DFT results

- CoSn(SO4)2 in #2: r2SCAN+U site-averaged Co spin moment (incl. induced contributions) 3 μB
- Ba2ZnIn4Ge3 in #115: r²SCAN bulk elastic modulus 46 GPa
- Ba2GaSn3 in #8: r²SCAN average volume per atom 34.0 Å3/atom
- La2Ni4GaGe3 in P-4m2: r²SCAN enthalpy of formation -0.69 eV atom⁻¹
- Zr3SbS8 in R-3m: r2SCAN+rVV10 average volume per atom 23.6 Å3/atom
- V4Zn2CN in P-3m1: r²SCAN magnetization M 0.00 Bohr magnetons per atom
- YAu8Zn4 in #139: r²SCAN 4d-projected local density of states at the Fermi level per eV per yttrium atom 0.77, 5d-projected local density of states at the Fermi level per eV per gold atom 0.069, 3d-projected local density of states at the Fermi level per eV per zinc atom 0.007
- NaGaH3 in #14: r²SCAN first-neighbor distance r(Ga–H) 1.60 Å, first-neighbor distance r(Na–H) 2.19 Å
- Sc2FeAlC in #123: r²SCAN first-neighbor distance r(Fe–C) 1.87 Å, first-neighbor distance r(Sc–C) 2.28 Å, first-neighbor distance r(Sc–Al) 2.95 Å
- CsRb2Mn3Cl9 in R-3m: HSE06 calculated smallest valence-to-conduction band separation at the same k-point 5.28 eV
- CoAsTe in #14: r²SCAN number of electrons in occupied 3d states per Co atom 7.9, DOS-weighted average of E − E_F over occupied Co 3d states -2.17 eV, number of electrons in occupied 4s states per As atom 1.7, DOS-weighted average of E − E_F over occupied As 4s states -11.35 eV, number of electrons in occupied 4p states per As atom 3.5, DOS-weighted average of E − E_F over occupied As 4p states -3.81 eV
- Sc2RhSi in #38: r²SCAN small-sphere absorption in water over the 400–700 nm range 17 μm²/μm³, small-sphere absorption in water over the 700–1350 nm range 4.8 μm²/μm³